N dangling bond (backed by two Si) near the interface of nitrided SiO2 on Si0.75Ge0.25(110) strained to Si, 0.3 Å into the amorphous SiO2 from interface 2, total charge 0, reaction: N• + H2 → N-H + H by RPBE + transition-state theory with a kT/h prefactor (remark: one path at one site in one model; the released atom ends up bonded, not free; not checked against measurements) => log10 of the backward rate constant in s⁻¹, including ZPE correction, at 125 °C -5.6, log10 of the backward rate constant in s⁻¹, including ZPE correction, at 400 °C 2.2